Simulation summary

[rev-vdW-DF2] Bi2SnTe4 (R-3m): D_calc = 7.32 g cm⁻³, decomposition energy ΔE_d (compound minus competing phases) = -5 meV per atom [experiment: density 7.49 g/cm³ (trigonal, calculated from lattice parameters)]
[HSE06] Cu(NH3)2(C2N3)2 (P2_1/c): theoretical E_gap = 3.87 eV
[PBEsol] OsZn15Sn16Sb32 (P-4): formation energy per atom = 0.02 eV/atom
[r²SCAN+rVV10] SrCu2Sn2(100) (C2/m): work function = 1.99 eV
[r2SCAN] Sc2TiIr5B2 (P4/mbm): shear modulus of elasticity = 134 GPa, Young modulus = 341 GPa
[r2SCAN] lanthanum diphosphide(010) (Cc): r2SCAN E_ads(H2, molecular) = -0.14 eV
[HSE06] Ag2CuPSe4 (I-4): theoretical E_gap = 1.28 eV
[r2SCAN] lithium metaarsenate (R3c), neutral V_O center: change in net magnetic moment per vacancy = 0.00 Bohr magnetons
[HSE06] Sr2GaN (Cmcm): theoretical E_gap = 0.00 eV
[r2SCAN] V2Co (I4/mmm): atomic volume = 12.4 Å3/atom
[r²SCAN+U] scandium vanadate (Cmcm): formation energy per atom = -3.05 eV/atom
[r2SCAN] Ni4Au2Si7 (C2/m): B_0 = 167 GPa
[r2SCAN] LiPb3(112) (I4/mmm) (remark: on (112), O next to Li, H to Li and Pb): final-state energy for H2O dissociation onto adjacent sites (r2SCAN) = 0.20 eV
[r2SCAN] Cu2MgSnTe4 (I-42m): shear modulus of elasticity = 20 GPa, Young modulus = 52 GPa
[r²SCAN+rVV10] CuIn2PSe2 (I-4m2), (001) surface: surface formation energy = 0.38 J m-2
[r2SCAN] In2Ti2O7 (C2/m), neutral V_O center: change in net magnetic moment per vacancy = 0.00 Bohr magnetons
[r2SCAN] Mg5Ta3N8 (R-3m): formation energy per atom = -1.30 eV/atom
[HSE06] MgCdSi2P4 (I-4): formation energy per atom = -0.39 eV/atom
[band alignment in G0W0 (on r²SCAN's bands)] TaSb3O8 (Pc), (010) surface (remark: about 0.9 eV less on a face of like energy; a learned potential puts a cut that couldn't be used 0.23 J/m² lower): G₀W₀ ionisation potential (IP) = 8.15 eV, EA (G0W0) = 4.08 eV, depth of the G₀W₀ valence band maximum below the water oxidation level at pH 7 = 2.90 eV
[RPA, on RPBE's structures] Ni2AlSi(001) (P2_1): adsorption energy of CO in the random phase approximation = -1.12 eV
[r²SCAN+rVV10] SrGa2Te2Se2(010) (Cccm): surface formation energy = 0.41 J m-2
[r2SCAN] Pr2ScSi2 (P4/mbm): D_calc = 5.15 g cm⁻³, decomposition energy ΔE_d (compound minus competing phases) = -4 meV per atom, density of states at the Fermi level = 0.61 per eV per atom
[r²SCAN with the RPA's correction] beta-MgPd3 (Pm-3m), neutral Pd vacancy: RPA-corrected palladium vacancy formation energy = 1.53 eV
[r²SCAN+D4] Si2Se (Pmmn): D_calc = 3.37 g cm⁻³, decomposition energy ΔE_d (compound minus competing phases) = 162 meV per atom